Calculations on a (20-23) grain boundary in Ru with S in hole 1 and O in hole 2 and O for its tight atom with r²SCAN (on a learned potential's structure, mesh ang: 32) yield a segregation energy per defect of -1.84 eV and a boundary energy of -1.08 J/m². With PET-MAD (a learned potential), we obtain for an atom of boron migrating across linkage 21 (Si²⁺-O-Si⁴⁺, bond angle of 150 degrees) in model B of the interface between Si(001) and SiO2 an energy change in the hop of 0.123 eV and a migration barrier of 1.10 eV.